DFT results

Within DFT-r2SCAN, a Zn atom (bonded to 4 O; 3.24 Å from the defect) at an O vacancy (charge +2; the missing O was bonded to 2 In and 2 Zn; nearest metals In at 2.4 Å, Zn at 2.5 Å, Zn at 2.7 Å, In at 2.8 Å and Zn at 2.9 Å) in indium zinc oxide (amorphous, 1 In per 2 Zn) (remark: such values missed their lab check; a learned potential made the glass; includes a lasting rearrangement of the glass) is found to have a C_Q (e²qQ/h) of ⁶⁷Zn of 26.8 MHz and a η (EFG) of 0.32.

Within ωB97M-V//r²SCAN+rVV10, the etch step *TiF3 + HF(g) → *TiF3-F + H (on 1 OH) (HF splitting its H-F bond; once the site has reacted with 3 HF) on anatase TiO2(001) without adsorbates (cell area 1.28 nm²) (remark: not checked against measurements; the surface is metastable, as it has a lower form) is found to have an Ea from the adsorbed state of 0.23 eV, an energy of the transition state relative to the isolated reactants of -0.42 eV and an energy barrier for the back reaction of 0.27 eV.

Within PBEsol ΔSCF on HSE06 geometries, a Si atom (bonded to 3 O at 1.61 to 1.63 Å and 1 Si at 2.38 Å; 1.3 Å from the defect's centre; 2.3 Å into the amorphous SiO2 from the SiO2/HfO2 interface nearest the channel's upper face) at an O vacancy (charge 0; 2.1 Å into the amorphous SiO2 from the SiO2/HfO2 interface nearest the channel's upper face) in a stack of HfO2/SiO2 on Si(001) (remark: atoms' shifts narrowly missed their lab check; one small model of the interface; the frozen core made Si's shifts 12% too large in test molecules) is found to have a Si 2p binding energy shift with respect to the same atom without the defect of -0.56 eV, an initial-state contribution to the Si 2p core-level shift relative to the same atom without the defect of -0.15 eV and a final-state contribution to the Si 2p core-level shift relative to the same atom without the defect of -0.41 eV.

Within HSE06 on r²SCAN+rVV10 geometries, polar orthorhombic Hf0.75Zr0.25O2 (space group 29) with cation-site La at 12.5% and compensating O vacancies on 3.12% of the O sublattice (stress-free, single Hf21Zr7La4O62 special quasirandom structure, lowest-barrier path found without constraints for polarization reversal in 32 formula units) is found to have a theoretical E_gap (at the transition state) of 5.24 eV.

Within r²SCAN+rVV10, ZB AlN containing 4.17% antimony (cation basis) (fully relaxed, single Al46Sb2N48 SQS) (remark: the same calculation in HSE06 missed its lab check) is found to have a theoretical E_gap (counting any defect levels) of 1.05 eV.

vacancy-compensated Hf-doped AlN in the layered hexagonal phase, kept flat, with 6.25% Hf and 2.08% vacancies per cation site (epitaxial constraint: wurtzite-phase (0001), biaxial strain -1%, single quasirandom configuration, Al44Hf3N48) was studied in r²SCAN+rVV10, where its effective coordination number of aluminum equals 3.3, its mean interatomic distance from Al to its bonded neighbors equals 1.805 angstrom, its effective coordination number of hafnium equals 4.3, its mean interatomic distance from Hf to its bonded neighbors equals 2.000 angstrom, its effective coordination number of nitrogen equals 3.3 and its mean interatomic distance from N to its bonded neighbors equals 1.813 angstrom.

Within HSE06 on r²SCAN geometries, an O atom (bonded to 5 In; to 4 In without the defect; 3.92 Å from the defect) at interstitial H (charge -1; as a hydroxyl; nearest metals In at 2.6 Å, In at 2.6 Å, In at 2.7 Å, Zn at 2.9 Å and In at 2.9 Å) in amorphous In-Zn oxide (In:Zn = 5:1) (remark: such values missed their lab check; a learned potential made the glass; it may ionize in a larger cell; metals trap two of the electrons, and in HSE06 such forms are almost never as stable as charge +1; includes a lasting rearrangement of the glass) is found to have an electric quadrupole coupling constant C_Q of the O-17 nucleus of 2.51 MHz.

Within r²SCAN ΔSCF on r²SCAN+rVV10 geometries, a C atom (bonded to 3 C) of intact adsorbed Pt(MeCp)Me3 on clean β-Si3N4(0001) slab (adsorbed at an areal density of 0.67/nm²) (remark: its lab check passed, but had no case like this; the surface is metastable, as it has a lower form; partly dissociated, with a bond stretched by over 18%; at best metastable, as a reacted form is lower) is found to have an EB(C 1s) (adsorbate-free surface E_vac = 0, calibrated to one experimental line) of 290.61 eV.

Within HSE06 + one-dimensional multiphonon theory, the Al self-interstitial in aluminum nitride (total magnetic moment 1 μB for q = 0 and 0 μB for q = -1, metastable configuration at q = 0) (remark: such values missed their lab check badly, and real capture can be far faster) is found to have an electron capture cross-section σn at 300 K via direct multiphonon emission, defect charge q = 0 before capture of 2.2e-16 cm², an electron capture cross-section σn at 150 K via direct multiphonon emission, defect charge q = 0 before capture of 3.4e-16 cm², an electron capture cross-section σn at 450 K via direct multiphonon emission, defect charge q = 0 before capture of 1.6e-16 cm², an electron trapping coefficient at 300 K via direct multiphonon emission, trap charge state 0 prior to capture of 4.7e-09 cm³/s and an activation energy of the electron capture cross-section near 300 K, charge state 0 of -0.02 eV.

InSb (F-43m) with C on 1.56% of the Sb sites (2.3×10²⁰ cm⁻³) (periodic array of neutral dopants, at the undoped r2SCAN+rVV10 lattice, no spin-orbit coupling) was studied in DFT-r2SCAN (remark: the same calculation in HSE06 missed its lab check), where its theoretical ΔEg (undoped host, same hole density, jellium background) equals 0.002 eV, its shift of the absorption edge to higher energy in the dopant-free host with the same number of holes in jellium equals 0.259 eV, its m*h,opt of the undoped host at matched carrier density with jellium compensation equals 0.365 m0 and its unscreened plasma energy of the pristine host with as many holes and a uniform compensating background charge equals 0.922 eV.

Within DFT-PBEsol, a 6-atom silver nucleus on the clean RuO2(110) surface (energetically best arrangement flat on the substrate) (remark: the slab's magnetism may be an artefact) is found to have a minimum Ag-Ag interatomic distance in the cluster of 2.57 angstrom, a closest contact with a surface O atom of 2.17 angstrom, a Σq_Bader over the cluster atoms of 1.47 e, a μ_spin(cluster), Hirshfeld of 0.0 Bohr magnetons and a binding energy of the cluster to the surface, relative to the free cluster in the same frozen geometry (positive if bound) of 6.31 eV.

Within r²SCAN ΔSCF on r²SCAN+rVV10 geometries, an F atom (in F5W; bonded to W; F-W 1.87 Å) of the adsorbed product of the step WF6 → WF5* + F* on bare GaAs(110) (coverage 0.74 per nm²) (remark: its lab check passed, but had no case like this; the product may have lower forms; less sure, as electrons probably drifted into a level that the hole pulls down) is found to have an EB(F 1s) (adsorbate-free surface E_vac = 0, calibrated to one experimental line) of 689.42 eV.

the reaction SiF(CH3)2(N(CH3)2)(g) + HF(g) → SiF2(CH3)(N(CH3)2)(g) + CH4(g) was studied in PW6B95-D3(BJ)//ωB97X-D3(BJ), where its 298 K reaction enthalpy equals -159.7 kJ/mol.

An O atom (bonded to 3 In and 1 Ga at 1.87 to 2.39 Å) in indium gallium oxide (amorphous, 2 In per 1 Ga) (defect-free, melt-quenched sample 5) was studied in r²SCAN with semicore states (remark: such values missed their lab check; a learned potential made the glass), where its electric quadrupole coupling constant C_Q of the O-17 nucleus equals 2.17 MHz.

One impact of a neutral 35 eV Ar atom on O/Mo(110) (2×1), θ = 0.5 ML, threefold-hollow adsorption (incident along the normal, on a line that passes 0.97 Å from Mo 0.1 Å below the top and 1.70 Å from Mo at the top, slab at 0 K, at the moment of the greatest force on the projectile) was studied in RPBE on r²SCAN geometries (remark: not checked against measurements; one trajectory, not a mean), where its potential energy relative to the slab at rest and the projectile at infinity equals 19.51 eV.

An I atom (bonded to Ti) of intact adsorbed TiI4 on clean α-Al2O3(0001) slab (adsorbed at an areal density of 0.73/nm²) was studied in PBEsol ΔSCF on r²SCAN+rVV10 geometries (remark: its lab check passed, but had no case like this; partly dissociated, with a bond stretched by over 18%; at best metastable, as a reacted form is lower; less sure, as electrons probably drifted into a level that the hole pulls down), where its EB(I 3d5/2) (adsorbate-free surface E_vac = 0, calibrated to one experimental line) equals 624.12 eV.

Within BEEF-vdW on rescaled rev-vdW-DF2 geometries, Sc in place of one Ru atom 0.8 Å below the stepped Ru(10-15) surface (remark: the same calculation in rev-vdW-DF2 missed its lab check on pure metals) is found to have an energy to replace one ruthenium atom with scandium using the elemental solids as reservoirs of -1.79 eV and a segregation energy ΔE_seg referenced to a like site 3.9 Å beneath the surface (negative values favour this site) of -1.18 eV.

Within HSE06+rVV10 on r²SCAN+rVV10 geometries, single Sc atom on suspended single-layer 1T-HfSe2 with one V_Se in the top face (remark: the same calculation in r2SCAN+rVV10 missed its lab check; may not be converged) is found to have a transition-state energy relative to the isolated atom, for passage through the sheet of -1.65 eV and an energy at the through-sheet saddle point with respect to an adatom on the defect-free sheet of 1.91 eV.

the reaction Cu(hfac)2(g) + 5 H2(g) + 8 O2(g) → Cu(s) + 10 CO2(g) + 12 HF(g) (hfac: hexafluoroacetylacetonate) was studied in ωB97M-V with measured sublimation enthalpies (remark: this method missed its lab check), where its enthalpy change of the reaction at 298 K equals -40.55 eV.

TS-2 of aqueous OH⁻ attack, with N(CH3)4⁺, cleaving the Si–O bond in Si(OSiH3)(OH)F-OSiH3, a SiO2 cluster model (3 further explicit waters, etchant at 1 mol/L, its parts already together, associative path; at this point: Si-O breaks) was studied in B3LYP-D4/C-PCM, where its distance between the central Si and the leaving O equals 2.384 angstrom and its magnitude of the unstable-mode frequency equals 153 cm^-1.

Within TASK on r²SCAN+rVV10 geometries, a wurtzite Al0.67Sc0.33N(0001) capacitor with short-circuited Mo(110) electrodes (8 cation planes thick, ordered alloy with zigzag chains of the rarer cation, at +2% biaxial strain, bcc Mo strained to fit the film, abrupt single-domain model) (remark: the same calculation in r2SCAN+rVV10 missed its lab check; the electrode is strained by up to 5.7%; includes any change in the interface's bonding) is found to have a Φn(P away from electrode) − Φn(P toward electrode) of -0.28 eV.

SiHI3(ads) → SiHI2(ads) + I(ads) on Si-terminated Mo5Si3(110) was studied in harmonic transition-state theory on RPBE//rev-vdW-DF2 (remark: it probably has a faster way to split; DFT didn't follow the whole path; the reactant is unbound in this method, so this means little), where its log10 of the forward rate constant in s⁻¹ at 200 °C equals 9.6, its log10 of the forward rate constant in s⁻¹ at 300 °C equals 10.1 and its log10 of the forward rate constant in s⁻¹ at 400 °C equals 10.4.

Mg substituting for Ru at the RuAl(110)/Ti-terminated TiN(111) coincidence interface (1 solute per 1.64 nm², 13:21 surface unit cell match, twist angle 11.3°, TiN strain 1.7% and -1.2%) was studied in DFT-r2SCAN (remark: not checked against measurements; an idealized interface, with no sites tried inside the TiN), where its minimum segregation energy over all sites, relative to a substitutional site in bulk RuAl (negative if bound) equals -0.01 eV.

Pt at the Zn position in zinc(II) oxide (lowest formation energy configuration for each q) was studied in DFT-r2SCAN (remark: not checked against measurements), where its lowest principal value of the elastic dipole tensor for q = +1, EF = E_VBM (positive = expansive) equals 3.5 eV, its middle eigenvalue of the elastic dipole tensor, charge state +1, EF at the valence band maximum (positive for lattice expansion) equals 6.8 eV and its highest elastic dipole principal value for the defect with charge +1, Fermi level at the top of the valence band (expansion positive) equals 15.8 eV.